Calculated properties

Q: What does DFT-r2SCAN give for Ti2ZrSiGe5 (C2)?
A: The mean distance between the zirconium site and the 10 closest atoms is 2.825 Å.

Q: What does GLLB-SC give for BaNa2GeSSe3 (Cm)?
A: The conduction-band effective mass is 0.54 m_e.

Q: What does mBEEF give for IrCo3Pt (R3m)?
A: The calculated VBM–CBM gap is 0.0 eV.

Task: estimate the DFT-PBEsol result for monoclinic FeIrZn4 (C2/m, #12).
Answer: N(E) within ~0.4 eV of EF 0.540 states/eV per atom, Hill-averaged shear modulus GH 68.66 GPa, aggregate Young's modulus Y (VRH) 180.6 GPa, frequency of the highest optical mode at Γ in the computed cell 260.8 cm-1, maximum site-projected spin moment 2.541 Bohr magnetons and VRH Poisson's ratio 0.315

Q: What does DFT-r2SCAN give for orthorhombic Cs4Mg2Cd2Sb3As (Fmm2, #42) (under 1 GPa pressure)?
A: The conduction-band effective mass is 0.22 m_e.

Task: estimate the SevenNet-l3i5 (machine-learned potential) result for rhombohedral Ca2Cu3Ga (R-3m, #166) (remark: without LO-TO splitting).
Answer: top zone-centre optical mode 192 cm-1

Q: What does DFT (LDA) give for rhombohedral LiGe2 (R-3m, #166)?
A: The N(E) within ~0.2 eV of EF is 0.330 states/eV per atom and the mean Fermi velocity ⟨vF⟩ is 7.715 10⁵ m/s.

Q: What does DFT-HSE06 give for rhombohedral hexalithium uranate (R-3m, #166) (under biaxial strain of +3% in the (0001) plane, other dimensions fixed) (remark: doubtful)?
A: The directionally averaged hole effective mass (harmonic mean) is 2.660 m_e.